crystal	symmetry	functional	remark	result
monoclinic BaSc2F8	C2	DFT (r2SCAN)	signs depend on the cell's orientation	bare electronic contribution to r43 0.27 pm/V; bare electronic contribution to r22 -0.47 pm/V; bare electronic contribution to r41 -0.23 pm/V; bare electronic contribution to r32 0.27 pm/V; bare electronic contribution to r52 -0.22 pm/V; bare electronic contribution to r12 0.06 pm/V
rhombohedral CaMg2WO6	R3	DFT (r2SCAN)	signs depend on the cell's orientation	bare electronic contribution to r33 -0.97 pm/V; bare electronic contribution to r22 0.77 pm/V; bare electronic contribution to r13 -0.13 pm/V; bare electronic contribution to r51 -0.14 pm/V; bare electronic contribution to r11 -0.08 pm/V; bare electronic contribution to r41 0.00 pm/V
monoclinic ordered K0.5Li0.5NH2SO3	P21	DFT (r2SCAN)	signs depend on the cell's orientation	bare electronic contribution to r22 -0.12 pm/V; bare electronic contribution to r12 0.12 pm/V; bare electronic contribution to r52 0.13 pm/V; bare electronic contribution to r43 -0.07 pm/V; bare electronic contribution to r63 0.13 pm/V; bare electronic contribution to r61 0.12 pm/V
Se	C2221	r²SCAN and r²SCAN+rVV10	signs depend on the cell's orientation	bare electronic contribution to r63 -3.27 pm/V; bare electronic contribution to r41 -2.57 pm/V; bare electronic contribution to r52 -2.17 pm/V
BaLa2S4	I-42d	r²SCAN and r²SCAN+rVV10	signs depend on the cell's orientation	bare electronic contribution to r41 -0.51 pm/V; bare electronic contribution to r63 -0.50 pm/V
cubic MgZrRhAl	F-43m	DFT (r2SCAN)	signs depend on the cell's orientation	bare electronic contribution to r41 0.90 pm/V
Ba3Zn3(TeO6)(PO4)2	P321	DFT (r2SCAN)	signs depend on the cell's orientation	bare electronic contribution to r11 0.55 pm/V; bare electronic contribution to r41 0.00 pm/V
monoclinic Al9Si2O16(BO3)	Cm	DFT (r2SCAN)	signs depend on the cell's orientation	bare electronic contribution to r11 -0.03 pm/V; bare electronic contribution to r33 -0.09 pm/V; bare electronic contribution to r31 0.01 pm/V; bare electronic contribution to r62 -0.06 pm/V; bare electronic contribution to r42 -0.07 pm/V; bare electronic contribution to r13 0.01 pm/V
Ba5Sc6O14	Cmc21	DFT (r2SCAN)	signs depend on the cell's orientation	bare electronic contribution to r42 0.40 pm/V; bare electronic contribution to r13 -0.47 pm/V; bare electronic contribution to r51 -0.47 pm/V; bare electronic contribution to r23 0.40 pm/V; bare electronic contribution to r33 0.03 pm/V
Ag3VTe4	P-43m	r²SCAN and r²SCAN+rVV10	signs depend on the cell's orientation	bare electronic contribution to r41 0.08 pm/V
rhombohedral BiMg2ScO6	R3	DFT (r2SCAN)	signs depend on the cell's orientation	bare electronic contribution to r33 -2.30 pm/V; bare electronic contribution to r13 0.66 pm/V; bare electronic contribution to r22 1.66 pm/V; bare electronic contribution to r51 0.67 pm/V; bare electronic contribution to r41 0.00 pm/V; bare electronic contribution to r11 -0.57 pm/V
kesterite Cu2ZnGeS4	I-4	DFT (r2SCAN)	signs depend on the cell's orientation	bare electronic contribution to r41 2.16 pm/V; bare electronic contribution to r63 2.15 pm/V; bare electronic contribution to r51 1.44 pm/V; bare electronic contribution to r13 1.43 pm/V
trigonal ordered MoTe1.5Se0.5	P3m1	r²SCAN and r²SCAN+rVV10	signs depend on the cell's orientation	bare electronic contribution to r33 2.36 pm/V; bare electronic contribution to r51 0.12 pm/V; bare electronic contribution to r13 0.05 pm/V; bare electronic contribution to r22 0.08 pm/V
calciotantite (CaTa4O11)	-	DFT (r2SCAN)	signs depend on the cell's orientation	bare electronic contribution to r41 0.00 pm/V
Zn3WN4	Pmn21	DFT (r2SCAN)	signs depend on the cell's orientation	bare electronic contribution to r33 1.65 pm/V; bare electronic contribution to r51 -1.09 pm/V; bare electronic contribution to r13 -1.15 pm/V; bare electronic contribution to r23 -1.21 pm/V; bare electronic contribution to r42 -1.12 pm/V
monoclinic PtP2S6	C2	r²SCAN and r²SCAN+rVV10	signs depend on the cell's orientation	bare electronic contribution to r61 -2.86 pm/V; bare electronic contribution to r12 -2.89 pm/V; bare electronic contribution to r22 2.54 pm/V; bare electronic contribution to r32 -0.71 pm/V; bare electronic contribution to r43 -0.37 pm/V; bare electronic contribution to r41 -0.10 pm/V